Computed values

crystal, case, theory, remark, result
amorphous Al2O3 with 7.2 OH per nm², "reaction O-H* + Mo(NMe2)4 → O-Mo(NMe2)3* + HNMe2 (Mo(NMe2)4 = tetrakis(dimethylamido)molybdenum) at a full inhibitor layer of aniline (bound by aniline + OH* → C6H6N* + H2O; 4.5 per nm²), 1.11 nm² cell, gas at 10 Pa", transition-state theory on optB88-vdW//r2SCAN+rVV10, "not checked against measurements; from a constrained structure, not a true saddle; its electronic state is in doubt; one patch of a glass that a learned potential made; other bonds change too; the final products' energy is unknown; the slab has a lower form; with estimated vibrations", "lg(r_net / s⁻¹) per site, competing pathways excluded, T = 150 °C -131.1; lg(r_net / s⁻¹) per site, competing pathways excluded, T = 250 °C -107.0; lg(r_net / s⁻¹) per site, competing pathways excluded, T = 350 °C -90.7"
clean W(110), "reaction acetone → C3H5O* + H* (by C-H scission), surface cell area 1.13 nm², p = 10 Pa", transition-state theory on optB88-vdW//r2SCAN+rVV10, r2SCAN+rVV10 missed its lab check on sticking probabilities; the adsorbed molecule has a nearly broken bond, "lg(r_net / s⁻¹) per site, competing pathways excluded, T = 150 °C 4.5; lg(r_net / s⁻¹) per site, competing pathways excluded, T = 250 °C 4.5; lg(r_net / s⁻¹) per site, competing pathways excluded, T = 350 °C 4.4; lg(r_net / s⁻¹) per site, competing pathways excluded, T = 450 °C 4.4"
amorphous Si3N4 surface with 4.3 NH2 nm⁻² and 4.3 NH nm⁻², "reaction RuO4 → RuO4* (in which the surface's Si-N bond parts) at a full inhibitor layer of acetic acid (bound by AcOH + NH2* → C2H3O2* + NH3; 4.3 per nm²), less one molecule per cell,, surface cell area 1.16 nm², p = 10 Pa", transition-state theory on HSE06-D3(BJ)//r2SCAN+rVV10, "not checked against measurements; an upper limit; from a constrained structure, not a true saddle; its edge-sharing tetrahedra may be unusually reactive; one patch of a glass that a learned potential made; other bonds change too; the final products' energy is unknown; the slab has a lower form; the true top may be higher; with estimated vibrations", "lg(r_net / s⁻¹) per site, competing pathways excluded, T = 150 °C -6.5; lg(r_net / s⁻¹) per site, competing pathways excluded, T = 250 °C -5.1; lg(r_net / s⁻¹) per site, competing pathways excluded, T = 350 °C -4.1"
amorphous SiO2 with 4.1 OH per nm², "reaction O-H* + AlCl3 → O-AlCl2* + HCl at a full inhibitor layer of (dimethylamino)trimethylsilane (bound by SiMe3(NMe2) + H* → SiC3H9* + C2H7N; 2.8 per nm²), 1.45 nm² cell, gas at 10 Pa", transition-state theory on ωB97M-V//r2SCAN+rVV10, not checked against measurements; one patch of a glass that a learned potential made; the slab has a lower form; with estimated vibrations, "lg(r_net / s⁻¹) per site, competing pathways excluded, T = 150 °C -4.2; lg(r_net / s⁻¹) per site, competing pathways excluded, T = 250 °C -3.5; lg(r_net / s⁻¹) per site, competing pathways excluded, T = 350 °C -2.9"